Calculated properties

crystal & case & theory & remark & E_kin,⊥ of the Cl atom at 10.3 fs [eV] & E_kin,⊥ of the Cl atom at 19.3 fs [eV] & E_kin,⊥ of the Cl atom at 28.3 fs [eV] & E_kin,⊥ of the Cl atom at 38.8 fs [eV] & E_kin,⊥ of the Cl atom at 49.3 fs [eV] & E_kin,⊥ of the Cl atom at 59.8 fs [eV] \\
\hline
a-Si3N4 with NH2 and NH (reconstructed) + 3.4 HCl nm⁻² & recoil ejection of Cl from the surface, kick along the outward normal to the Cl atom, which has no covalent bonds to the surface and lies 1.36 Å below the highest atom, 1.16 nm² cell at 0 K, one trajectory after a recoil of 5.67 eV & r2SCAN molecular dynamics & a learned potential made the glass & 5.47 & 5.15 & 4.81 & 4.42 & 4.07 & 3.77 \\